First-principles data

Compound, Symmetry, Case, Theory, Computed gap between filled and empty levels [eV]
trigonal Pt1 S2 Se2 Zr1, "P-3m1, trigonal", "As_Se, site fraction 1/8", OFR2, 0.000